Formula  Case  Theory  Result
an isolated pair of neutral Kr and Sr atoms  lowest electronic state found, spin-unrestricted  scalar-relativistic r2SCAN  mean-square total spin ⟨S²⟩ at a distance of 3.5 Å 0.00; mean-square total spin ⟨S²⟩ at a distance of 3.75 Å 0.00; mean-square total spin ⟨S²⟩ at a distance of 4 Å 0.00
an isolated pair of neutral Ga and Cd atoms  lowest electronic state found, spin-unrestricted  scalar-relativistic r2SCAN  mean-square total spin ⟨S²⟩ at a distance of 0.7 Å 0.76; mean-square total spin ⟨S²⟩ at a distance of 0.8 Å 0.76; mean-square total spin ⟨S²⟩ at a distance of 0.9 Å 0.76; mean-square total spin ⟨S²⟩ at a distance of 1 Å 3.75; mean-square total spin ⟨S²⟩ at a distance of 1.1 Å 3.76; mean-square total spin ⟨S²⟩ at a distance of 1.2 Å 3.76
K–Zr pair (neutral atoms, isolated)  lowest electronic state found, unrestricted calculation  scalar-relativistic r2SCAN  mean-square total spin ⟨S²⟩ at a distance of 2 Å 3.79; mean-square total spin ⟨S²⟩ at a distance of 2.2 Å 3.80; mean-square total spin ⟨S²⟩ at a distance of 2.4 Å 3.81; mean-square total spin ⟨S²⟩ at a distance of 2.6 Å 3.82; mean-square total spin ⟨S²⟩ at a distance of 2.8 Å 3.83
Ca–Ni pair (neutral atoms, isolated)  lowest electronic state found, unrestricted calculation  scalar-relativistic r2SCAN  mean-square total spin ⟨S²⟩ at a distance of 1.8 Å 0.00; mean-square total spin ⟨S²⟩ at a distance of 2 Å 0.00
Ir–Au pair (neutral atoms, isolated)  lowest electronic state found, unrestricted calculation  scalar-relativistic r2SCAN  mean-square total spin ⟨S²⟩ at a distance of 0.45 Å 2.01; mean-square total spin ⟨S²⟩ at a distance of 0.5 Å 0.00; mean-square total spin ⟨S²⟩ at a distance of 0.6 Å 0.74; mean-square total spin ⟨S²⟩ at a distance of 0.7 Å 0.79; mean-square total spin ⟨S²⟩ at a distance of 0.8 Å 2.01; mean-square total spin ⟨S²⟩ at a distance of 0.9 Å 2.01
Nb–Pd pair (neutral atoms, isolated)  lowest electronic state found, unrestricted calculation  scalar-relativistic r2SCAN  mean-square total spin ⟨S²⟩ at a distance of 1.3 Å 3.76; mean-square total spin ⟨S²⟩ at a distance of 1.4 Å 3.76; mean-square total spin ⟨S²⟩ at a distance of 1.5 Å 3.76; mean-square total spin ⟨S²⟩ at a distance of 1.6 Å 3.76; mean-square total spin ⟨S²⟩ at a distance of 1.8 Å 3.77; mean-square total spin ⟨S²⟩ at a distance of 2 Å 3.78
an isolated pair of neutral Ne and La atoms  lowest electronic state found, spin-unrestricted  scalar-relativistic r2SCAN  mean-square total spin ⟨S²⟩ at a distance of 3 Å 3.75
V–Kr pair (neutral atoms, isolated)  lowest electronic state found, unrestricted calculation  scalar-relativistic r2SCAN  mean-square total spin ⟨S²⟩ at a distance of 0.25 Å 0.75; mean-square total spin ⟨S²⟩ at a distance of 0.3 Å 3.75; mean-square total spin ⟨S²⟩ at a distance of 0.35 Å 0.81; mean-square total spin ⟨S²⟩ at a distance of 0.4 Å 0.76; mean-square total spin ⟨S²⟩ at a distance of 0.45 Å 0.77; mean-square total spin ⟨S²⟩ at a distance of 0.5 Å 0.77
Tc–Ag pair (neutral atoms, isolated)  lowest electronic state found, unrestricted calculation  scalar-relativistic r2SCAN  mean-square total spin ⟨S²⟩ at a distance of 2.4 Å 6.12
Lu–Pt pair (neutral atoms, isolated)  lowest electronic state found, unrestricted calculation  scalar-relativistic r2SCAN  mean-square total spin ⟨S²⟩ at a distance of 0.45 Å 0.75; mean-square total spin ⟨S²⟩ at a distance of 0.5 Å 0.75; mean-square total spin ⟨S²⟩ at a distance of 0.6 Å 1.76; mean-square total spin ⟨S²⟩ at a distance of 0.7 Å 3.75; mean-square total spin ⟨S²⟩ at a distance of 0.8 Å 3.75; mean-square total spin ⟨S²⟩ at a distance of 0.9 Å 3.75
an isolated pair of neutral Ru and Ba atoms  lowest electronic state found, spin-unrestricted  scalar-relativistic r2SCAN  mean-square total spin ⟨S²⟩ at a distance of 0.8 Å 2.01; mean-square total spin ⟨S²⟩ at a distance of 0.9 Å 0.66; mean-square total spin ⟨S²⟩ at a distance of 1 Å 0.00; mean-square total spin ⟨S²⟩ at a distance of 1.1 Å 0.00; mean-square total spin ⟨S²⟩ at a distance of 1.2 Å 0.00; mean-square total spin ⟨S²⟩ at a distance of 1.3 Å 0.00
Na–Au pair (neutral atoms, isolated)  lowest electronic state found, unrestricted calculation  scalar-relativistic r2SCAN  mean-square total spin ⟨S²⟩ at a distance of 0.25 Å 0.00; mean-square total spin ⟨S²⟩ at a distance of 0.3 Å 2.01; mean-square total spin ⟨S²⟩ at a distance of 0.35 Å 2.01; mean-square total spin ⟨S²⟩ at a distance of 0.4 Å 2.01; mean-square total spin ⟨S²⟩ at a distance of 0.45 Å 2.01; mean-square total spin ⟨S²⟩ at a distance of 0.5 Å 2.01
Rb–Hg pair (neutral atoms, isolated)  lowest electronic state found, unrestricted calculation  scalar-relativistic r2SCAN  mean-square total spin ⟨S²⟩ at a distance of 0.35 Å 3.76; mean-square total spin ⟨S²⟩ at a distance of 0.4 Å 8.77; mean-square total spin ⟨S²⟩ at a distance of 0.45 Å 3.76; mean-square total spin ⟨S²⟩ at a distance of 0.5 Å 3.76; mean-square total spin ⟨S²⟩ at a distance of 0.6 Å 3.76; mean-square total spin ⟨S²⟩ at a distance of 0.7 Å 3.75
P–Hg pair (neutral atoms, isolated)  lowest electronic state found, unrestricted calculation  scalar-relativistic r2SCAN  mean-square total spin ⟨S²⟩ at a distance of 1.2 Å 0.76; mean-square total spin ⟨S²⟩ at a distance of 1.3 Å 0.76; mean-square total spin ⟨S²⟩ at a distance of 1.4 Å 0.76; mean-square total spin ⟨S²⟩ at a distance of 1.5 Å 0.76; mean-square total spin ⟨S²⟩ at a distance of 1.6 Å 0.76; mean-square total spin ⟨S²⟩ at a distance of 1.8 Å 0.76
Cl–Kr pair (neutral atoms, isolated)  lowest electronic state found, unrestricted calculation  scalar-relativistic r2SCAN  mean-square total spin ⟨S²⟩ at a distance of 1.8 Å 0.75; mean-square total spin ⟨S²⟩ at a distance of 2 Å 0.75; mean-square total spin ⟨S²⟩ at a distance of 2.2 Å 0.75; mean-square total spin ⟨S²⟩ at a distance of 2.4 Å 0.75; mean-square total spin ⟨S²⟩ at a distance of 2.6 Å 0.75; mean-square total spin ⟨S²⟩ at a distance of 2.8 Å 0.76
Te–Xe pair (neutral atoms, isolated)  lowest electronic state found, unrestricted calculation  scalar-relativistic r2SCAN  mean-square total spin ⟨S²⟩ at a distance of 3.75 Å 2.01
an isolated pair of neutral Be and Mo atoms  lowest electronic state found, spin-unrestricted  scalar-relativistic r2SCAN  mean-square total spin ⟨S²⟩ at a distance of 1.4 Å 2.17; mean-square total spin ⟨S²⟩ at a distance of 1.5 Å 2.17; mean-square total spin ⟨S²⟩ at a distance of 1.6 Å 6.24; mean-square total spin ⟨S²⟩ at a distance of 1.8 Å 6.30; mean-square total spin ⟨S²⟩ at a distance of 2 Å 12.02; mean-square total spin ⟨S²⟩ at a distance of 2.2 Å 12.03
Ti–Ni pair (neutral atoms, isolated)  lowest electronic state found, unrestricted calculation  scalar-relativistic r2SCAN  mean-square total spin ⟨S²⟩ at a distance of 1.8 Å 2.03
P–Kr pair (neutral atoms, isolated)  lowest electronic state found, unrestricted calculation  scalar-relativistic r2SCAN  mean-square total spin ⟨S²⟩ at a distance of 1.1 Å 0.76; mean-square total spin ⟨S²⟩ at a distance of 1.2 Å 0.76; mean-square total spin ⟨S²⟩ at a distance of 1.3 Å 0.76; mean-square total spin ⟨S²⟩ at a distance of 1.4 Å 0.76; mean-square total spin ⟨S²⟩ at a distance of 1.5 Å 0.76; mean-square total spin ⟨S²⟩ at a distance of 1.6 Å 0.76
Cr–I pair (neutral atoms, isolated)  lowest electronic state found, unrestricted calculation  scalar-relativistic r2SCAN  mean-square total spin ⟨S²⟩ at a distance of 2.2 Å 8.79
Ca–Zr pair (neutral atoms, isolated)  lowest electronic state found, unrestricted calculation  scalar-relativistic r2SCAN  mean-square total spin ⟨S²⟩ at a distance of 0.25 Å 2.01; mean-square total spin ⟨S²⟩ at a distance of 0.3 Å 6.20; mean-square total spin ⟨S²⟩ at a distance of 0.35 Å 2.03; mean-square total spin ⟨S²⟩ at a distance of 0.4 Å 2.09; mean-square total spin ⟨S²⟩ at a distance of 0.45 Å 2.08; mean-square total spin ⟨S²⟩ at a distance of 0.5 Å 2.07
pair of neutral Mn atoms in vacuum  lowest electronic state found, unrestricted calculation  scalar-relativistic r2SCAN  mean-square total spin ⟨S²⟩ at a distance of 0.2 Å 0.50; mean-square total spin ⟨S²⟩ at a distance of 0.25 Å 0.54; mean-square total spin ⟨S²⟩ at a distance of 0.3 Å 0.35; mean-square total spin ⟨S²⟩ at a distance of 0.35 Å 0.00; mean-square total spin ⟨S²⟩ at a distance of 0.4 Å 0.00; mean-square total spin ⟨S²⟩ at a distance of 0.45 Å 2.02
an isolated pair of neutral Tc and Ta atoms  lowest electronic state found, spin-unrestricted  scalar-relativistic r2SCAN  mean-square total spin ⟨S²⟩ at a distance of 1.4 Å 0.35; mean-square total spin ⟨S²⟩ at a distance of 1.5 Å 0.17; mean-square total spin ⟨S²⟩ at a distance of 1.6 Å 0.00; mean-square total spin ⟨S²⟩ at a distance of 1.8 Å 0.00; mean-square total spin ⟨S²⟩ at a distance of 2 Å 0.78
an isolated pair of neutral Ni and Rb atoms  lowest electronic state found, spin-unrestricted  scalar-relativistic r2SCAN  mean-square total spin ⟨S²⟩ at a distance of 0.25 Å 0.76; mean-square total spin ⟨S²⟩ at a distance of 0.3 Å 0.76; mean-square total spin ⟨S²⟩ at a distance of 0.35 Å 0.76; mean-square total spin ⟨S²⟩ at a distance of 0.4 Å 3.76; mean-square total spin ⟨S²⟩ at a distance of 0.45 Å 3.75; mean-square total spin ⟨S²⟩ at a distance of 0.5 Å 0.77